Computed values

At the r2SCAN meta-GGA level, RhAuIn4 (space group P4/mmm) shows a N(E) within ~0.2 eV of E_F of 0.428 states/eV per atom.

At the r2SCAN meta-GGA level, a Heusler AlAu2Sc(110) slab (9.2 Å thick film) shows a mean nearest-neighbour (NN) spacing of 2.783 Å, a slab thickness between the outermost nuclei of 7.157 Å and a closest atom–atom distance of 2.746 Å.

At the BEEF-vdW level, Ag4TeSeS4 (space group Cm) shows a spectral reflectance at 589 nm of 40.16 %, an index of refraction at 589 nm of 3.151, an extinction coefficient κ (λ = 589 nm) of 1.958, an index of refraction at 193 nm of 1.235 and an extinction coefficient κ (λ = 193 nm) of 1.532.

At the r2SCAN meta-GGA level, a Sc(Hf) center in TaHfB4 (space group P6/mmm) (1 out of 4) shows an a of 3.107 Å, a unit cell dimension c of 6.780 Å, a mean dopant–neighbour distance over the 12 closest atoms of 2.491 Å and an atomic volume change ΔΩ/Ω_0 of -0.173 %.

At the MS-PBEl level, Se substituting for S (site 2 of 6) in KP2BiS6 (space group P21) (1 in 24) (remark: doubtful: it includes the strain energy of another functional's geometry) shows a ΔE_sub of 0.3 eV.

At the HSE06 hybrid DFT level, Rb4K8SbAsBi2 (space group Imm2) shows a volume of 46 Å³/atom.

According to r2SCAN+D3(BJ)-ATM+SOC, a neutral Va(Lu) center in SnPtLu (space group P31m) (supercell size: 27 atoms, reference: pure elements) (remark: doubtful: it includes the strain energy of another functional's geometry) has a ΔE_f of 3.7 eV.

According to HSEsol, a ScSr2O3Cl(100) slab (space group P4/nmm) (10.2 Å thick film) has a calculated band-gap energy of 4.0 eV.

At the AM05 level, LiCa5Zn5Sn (space group Imm2) (remark: doubtful: the cell and its end members may not have kept one structure) shows an alloy formation enthalpy from the Immm parent compounds Ca6Zn5Sn and Li6Zn5Sn of 22.43 meV/atom.

According to r2SCAN+SOC, a neutral N(i) center in Ti2Zr3Hf3N8 (space group Cm) (supercell size: 48 atoms, reference: pure elements) (remark: doubtful: it includes the strain energy of another functional's geometry) has a ΔE_f of 2.8 eV.

According to HSE06 hybrid DFT, the (110) surface of Cd2SSe (space group I-42d) (8.4 Å film) has an E_vac − E_VBM of 6.4 eV.

According to DFT (PBEsol), a neutral Co vacancy (site 3 of 3) in Hf2ZrCo9 (space group C2/m) (36-atom cell) has a N(E) within ~0.4 eV of E_F of 1.336 states/eV per atom, a spin polarization near the Fermi level of -38.13 % and a largest on-site spin moment of 1.415 Bohr magnetons.

According to r2SCAN meta-GGA, WMnFeAl (space group F-43m) has a volume of 12 Å³/atom.

At the HSE06 hybrid DFT level, the (11-20) surface of Ru2CoAl3 (space group P-3m1) (10.4 Å film) shows a net magnetic moment μ of 0.2 μ_B/atom.

According to HSE06 hybrid DFT, the (010) surface of Ba2SrPd (space group Immm) (9.1 Å film) has a calculated band-gap energy of 0.0 eV.

According to DFT (PBEsol), a Cd2MgO3(010) slab (space group Cc) (5.2 Å thick film) has a conduction band minimum below the vacuum level of 4.2 eV.